Simulation summary

- uncovered (0001) face of ruthenium, C atom (in C10H24N3W; bonded to 3 H and N; one of 2 alike) of reacted W(NtBu)2(NMe2)2 (split into C10H24N3W (on Ru) and C2H6N (on Ru)), at a coverage of 0.63/nm²: PBEsol ΔSCF on r²SCAN+rVV10 geometries (remark: not checked against measurements; other products may be lower) core-level C 1s binding-energy shift (relative to C bonded to 3 H and N in gaseous W(NtBu)2(NMe2)2, after adding the adsorbate-free surface's work function) -0.25 eV
- α-quartz SiO2(0001) surface at a geminal hydroxyl coverage of 9.7 nm⁻², C atom (bonded to 2 H, C and Al; one of 3 alike) of intact adsorbed AlEt3, at a coverage of 0.70/nm²: HSE06 ΔSCF on r²SCAN+rVV10 geometries (remark: not checked against measurements) C 1s binding energy shift relative to C bonded to 2 H, C and Al in gas-phase triethylaluminum -0.98 eV